Computed values

Within r²SCAN, PuPt$_{2}$GeH (Cmcm, No. 63) is found to have a Ge 4s PDOS per atom integrated over occupied states of 1.3, a centre of gravity of the occupied Ge 4s states with respect to the Fermi energy of -9.64 eV, a Ge 4p PDOS per atom integrated over occupied states of 2.8, a centre of gravity of the occupied Ge 4p states with respect to the Fermi energy of -4.25 eV, a H 1s PDOS per atom integrated over occupied states of 1.0 and a centre of gravity of the occupied H 1s states with respect to the Fermi energy of -7.19 eV.

huntite-type YCr$_{3}$(BO$_{3}$)$_{4}$ was studied in r2SCAN+U, where its O 2p PDOS per atom integrated over occupied states equals 5.0 and its mean energy of the filled oxygen 2p states measured from the valence band edge equals -3.94 eV.

Within r²SCAN, MgPt$_{2}$ (Pnma, No. 62) is found to have a Pt 5d PDOS per atom integrated over occupied states of 9.2 and a centre of gravity of the occupied Pt 5d states with respect to the Fermi energy of -3.22 eV.

HfTi2Ni3PdAs4 (Pm) was studied in r²SCAN, where its Hf 5d PDOS per atom integrated over occupied states equals 3.2, its centre of gravity of the occupied Hf 5d states with respect to the Fermi energy equals -3.31 eV, its Ti 3d PDOS per atom integrated over occupied states equals 2.9, its centre of gravity of the occupied Ti 3d states with respect to the Fermi energy equals -2.30 eV, its Ni 3d PDOS per atom integrated over occupied states equals 8.9 and its centre of gravity of the occupied Ni 3d states with respect to the Fermi energy equals -2.27 eV.

tetragonal La2YSnO (P4/mmm) was studied in r²SCAN, where its La 5d PDOS per atom integrated over occupied states equals 2.2, its centre of gravity of the occupied La 5d states with respect to the Fermi energy equals -2.06 eV, its La 4f PDOS per atom integrated over occupied states equals 0.2, its centre of gravity of the occupied La 4f states with respect to the Fermi energy equals -1.96 eV, its Y 4d PDOS per atom integrated over occupied states equals 1.7 and its centre of gravity of the occupied Y 4d states with respect to the Fermi energy equals -2.10 eV.

YRhNpO$_{6}$ (P-31c, No. 163) was studied in r2SCAN+U, where its Y 4d PDOS per atom integrated over occupied states equals 1.0, its mean energy of the filled yttrium 4d states measured from the valence band edge equals -3.83 eV, its Rh 4d PDOS per atom integrated over occupied states equals 7.2, its mean energy of the filled rhodium 4d states measured from the valence band edge equals -2.50 eV, its Np 6d PDOS per atom integrated over occupied states equals 1.6 and its mean energy of the filled neptunium 6d states measured from the valence band edge equals -4.57 eV.

Within r²SCAN, Ag3(PF6)Br2 (C2/m) is found to have an Ag 4d PDOS per atom integrated over occupied states of 9.9, a mean energy of the filled silver 4d states measured from the valence band edge of -2.16 eV, a P 3p PDOS per atom integrated over occupied states of 0.8, a mean energy of the filled phosphorus 3p states measured from the valence band edge of -8.42 eV, a Br 4p PDOS per atom integrated over occupied states of 5.5 and a mean energy of the filled bromine 4p states measured from the valence band edge of -2.78 eV.

Within r2SCAN+rVV10, Cs$_{2}$AuZnO (P2$_{1}$/m, No. 11) is found to have a Cs 5p PDOS per atom integrated over occupied states of 5.9, a centre of gravity of the occupied Cs 5p states with respect to the Fermi energy of -9.93 eV, an Au 5d PDOS per atom integrated over occupied states of 9.9, a centre of gravity of the occupied Au 5d states with respect to the Fermi energy of -4.42 eV, a Zn 3d PDOS per atom integrated over occupied states of 9.9 and a centre of gravity of the occupied Zn 3d states with respect to the Fermi energy of -7.22 eV.

AgMnTe$_{2}$ (P2$_{1}$/m, No. 11) was studied in r2SCAN+rVV10, where its Ag 4d PDOS per atom integrated over occupied states equals 9.9, its centre of gravity of the occupied Ag 4d states with respect to the Fermi energy equals -4.67 eV, its Mn 3d PDOS per atom integrated over occupied states equals 5.4, its centre of gravity of the occupied Mn 3d states with respect to the Fermi energy equals -3.58 eV, its Te 5s PDOS per atom integrated over occupied states equals 1.9 and its centre of gravity of the occupied Te 5s states with respect to the Fermi energy equals -11.47 eV.

Within r²SCAN, BaCuIn2Ge (I4mm) is found to have a Ba 5p PDOS per atom integrated over occupied states of 5.9, a centre of gravity of the occupied Ba 5p states with respect to the Fermi energy of -13.63 eV, a Cu 3d PDOS per atom integrated over occupied states of 9.8, a centre of gravity of the occupied Cu 3d states with respect to the Fermi energy of -3.09 eV, an In 5s PDOS per atom integrated over occupied states of 1.3 and a centre of gravity of the occupied In 5s states with respect to the Fermi energy of -5.28 eV.

CsRe(CN)3 (Fm-3m) was studied in r²SCAN, where its N 2p PDOS per atom integrated over occupied states equals 3.8 and its centre of gravity of the occupied N 2p states with respect to the Fermi energy equals -6.12 eV.

Within r2SCAN+rVV10, Cs$_{2}$HgI$_{2}$Br$_{2}$ (P2$_{1}$/m, No. 11) is found to have a Br 4p PDOS per atom integrated over occupied states of 5.7 and a mean energy of the filled bromine 4p states measured from the valence band edge of -1.10 eV.